Computed values

formula & symmetry & case & functional & result \\
\hline
Mg8C8GeN15 & R3m & closely spaced dopants & HISS & calculated width of the largest electronic gap close to EF 1.891 eV; calculated energy gap between occupied and unoccupied states 1.838 eV; net spin magnetisation per cell 2 μ_B; maximum atom-resolved spin moment 0.242 μ_B \\
TiHf2Se4Te2 & Cm & two-dimensional (2D) nanosheet, 2L & optB88-vdW & density of states within about 0.2 eV of the Fermi energy 0.256 states/eV per atom \\
MnTe2 & Cmcm & neutral Mn_{Te} defect, Te-rich limit, 24-atom supercell & rVV10 & E_form 1.4 eV \\
YRh2GaSi & P4/nmm & Hf substituting for Y, 1 in 8 & rev-vdW-DF2 & density of states within about 0.4 eV of the Fermi energy 0.466 states/eV per atom \\